Simulation summary

OH-terminated amorphous SiO2 (4.1 OH nm⁻²), reaction O-H* + MoO2Cl2 → O-MoO2Cl* + HCl at a full inhibitor layer of pivalic acid (bound by tBuCOOH + OH* → C5H9O2* + H2O; 2.8 per nm²), 10 Pa gas pressure, 1.45 nm² cell
functional: transition-state theory on r2SCAN+rVV10
remark: not checked against measurements; one patch of a glass that a learned potential made; the slab has a lower form; with estimated vibrations
log10 of the site-normalized net reaction rate in s⁻¹ at 250 °C, with competing channels neglected: -0.8
log10 of the site-normalized net reaction rate in s⁻¹ at 400 °C, with competing channels neglected: -0.8
log10 of the site-normalized net reaction rate in s⁻¹ at 550 °C, with competing channels neglected: -0.7